DFT results

Within transition-state theory on optB88-vdW//r²SCAN+rVV10 (no better than guessing on published processes), the initial uptake of HfCl4 with no inhibitor on Si(100)-(2×1), with one NH2 and one H on each dimer, and every NH2 on the same side of the row versus amorphous SiO2 with 4.1 OH per nm² (precursor gas at 10 Pa) (remark: r2SCAN+rVV10 missed its lab check on sticking probabilities; first steps on ideal surfaces, not a film's selectivity; one patch of a glass that a learned potential made; the limits are for a further step that takes 1 s or no time; the slab has a lower form; this approach missed its lab check on selectivity; uptake on nitrided Si is rough) is found to have a lower estimate of log10 of the uptake rate on nitrided Si relative to that on SiO2 at 250 °C of -1.3 and a log10 uptake-rate ratio of nitrided Si to SiO2, upper limit, at 250 °C of 0.0.